intermediate in the aqueous cleavage of the Si-H bond of Si(OH)3-H by OH⁻ with N(CH3)4⁺, 3 further explicit waters, etchant at 1 mol/L, its parts already together, associative path; at this point: adduct | ωB97M-V/SMD//B3LYP-D4 | Si-H Wiberg bond order (bond to the leaving group) 0.74 | intrinsic atomic orbital charge on the central Si 1.63 e | intrinsic atomic orbital charge on the leaving H -0.34 e
SnF4(001) surface, reaction Sn* + CH3CN(g) → Sn(CH3CN)* at a top Sn atom (originally bonded to 6 F), cell area 1.65 nm² | rev-vdW-DF2//r2SCAN+rVV10 (remark: not checked against measurements) | reaction energy of the ligand's uptake -1.14 eV
baddeleyite-type hafnium oxide, Nb-La pair (Nb_{Hf}–La_{Hf}), charge +1, spin 1/2, about C1 symmetry, nucleus: O with 2 Hf at 2.04 to 2.09 Å, 1 O at 2.09 Å and 1 La at 2.35 Å, 2.09 Å from the atom with the most spin | DD-PBE0 on HSE06 geometries | isotropic ¹⁷O hyperfine coupling a -54.5 MHz | axial ¹⁷O hyperfine coupling b (A∥ = a + 2b) -77.2 MHz | quadrupole coupling eQVzz/h of ¹⁷O -7.61 MHz | net spin on the atom (in its Voronoi cell) 0.464 electrons
short-circuited metal-insulator-metal stack (metal: Mo(110), insulator: wurtzite Al0.67Sc0.33N(0001)), 8 cation planes thick, ordered alloy with zigzag chains of the rarer cation, bcc Mo strained to fit the film, abrupt single-domain model, with Sc in place of all the outermost cations at its top interface | r2SCAN+rVV10 (remark: not checked against measurements; carriers spilled into the film in r2SCAN+rVV10, so barriers and fields reflect a pinned band edge, not the interface) | difference between the polarities in the two interfaces' mean electron barrier (polarized up minus down) 1.08 eV | voltage on the top electrode that makes both polarities equally stable (to first order) -0.01 V
amorphous Ga-Zn-O with Ga:Zn = 1:5, 11 O atoms (those within 4 Å of the defect) at interstitial H (charge -1; as H on metal; nearest metals Zn at 1.6 Å, Ga at 1.7 Å, Ga at 3.1 Å, Zn at 3.2 Å and Zn at 3.4 Å) | r2SCAN (remark: not checked against measurements; a learned potential made the glass; usually not the lowest form at this charge; without the cell's charged background, about 0.2 eV higher per unit of positive charge) | mean initial-state O 1s binding-energy shift (relative to the same atoms without the defect) -0.20 eV
amorphous LaAlO3, one Kr atom, at one cell's lowest site, centred 2.18 Å from the nearest atom of the undisturbed glass, closest contact Kr to O 2.83 Å | rev-vdW-DF2 on r2SCAN+rVV10 geometries (remark: not checked against measurements; a learned potential made the glass; bonds of the glass change; the energy may include a settling of the glass) | solution energy (from the free gas, negative if bound) 1.67 eV
glassy ZrF4, ligand transfer F* + SiHCl(CH3)2 → Cl* + SiHF(CH3)2, which hands Cl to a top Zr atom (originally bonded to 6 F), cell area 1.39 nm² | r2SCAN+rVV10 (remark: this method missed its lab check on barriers; one site of one small amorphous model) | activation barrier (from the adsorbed state) 0.74 eV | transition-state energy (relative to the separated reactants) 0.01 eV | reverse barrier (from the adsorbed products) 0.89 eV | overall barrier (largest rise from any state to a later one, desorption included) 0.75 eV
near-interface C interstitial in the nitrided SiO2/4H-SiC(11-20) stack, 7.3 Å into the 4H-SiC from interface 2, bonded to 1 C + 2 Si at charge +2, bonded to 1 C + 3 Si at charge -2, Fermi level at the VBM of 4H-SiC, against graphite | HISS (remark: one site in one model; not checked against measurements) | formation energy (charge +2) 3.84 eV | formation energy (charge +1) 4.85 eV | formation energy (charge 0) 6.58 eV | formation energy (charge -1) 9.72 eV | formation energy (charge -2) 13.02 eV
bare Ta(110) slab, Al atom (in CH3Al; bonded to C, and to 4 Ta of the surface) of the adsorbed product of the step AlMe2* → AlMe* + Me* (earlier: AlMe3 monomer dissociates at its bond to Me), surface coverage 0.81 nm⁻² | r2SCAN ΔSCF on r2SCAN+rVV10 geometries (remark: not checked against measurements; the product may have lower forms) | core-level Al 2p3/2 binding-energy shift (relative to Al bonded to 3 C in gaseous AlMe3, after adding the adsorbate-free surface's work function) -2.54 eV | initial-state part of the Al 2p3/2 shift (relative to Al bonded to 3 C in gaseous AlMe3, after adding the adsorbate-free surface's work function) 1.23 eV | final-state (screening) part of the Al 2p3/2 shift (relative to Al bonded to 3 C in gaseous AlMe3, after adding the adsorbate-free surface's work function) -3.77 eV
o-ZrO2 (Pca2₁, polar), (101) orientation, +2% biaxial strain, uniform P reversal, polar ↔ spacer layer exchange | r2SCAN (remark: not checked against measurements) | switching barrier 24.0 meV per formula unit | spontaneous polarization (half the charge switched along c) 44.8 μC/cm²
reactant complex of the gas-phase ligand exchange TaCp(CO)4 + Al(CH3)3 → Ta(CH3)(CO)4 + Al(CH3)2Cp, S = 0 | PW6B95-D3(BJ)//ωB97X-D3(BJ) (remark: not checked against measurements) | enthalpy at 298 K relative to the separated reactants -35.0 kJ/mol
silver (Ag) (Fm-3m, cubic), rhenium replacing silver at the pure edge (1/2)⟨110⟩ dislocation, 1/2⟨110⟩(111) slip system, dislocation line along ⟨112⟩, one defect every 9.9 Å along the dislocation | PBEsol | distance from Re to its nearest atom (at the core) 2.77 Å | Löwdin charge of Re (at the core) -0.44 e | distance of its best site from the core's centre 6.3 Å | excess Voronoi volume of its best site in the clean core -1.3 %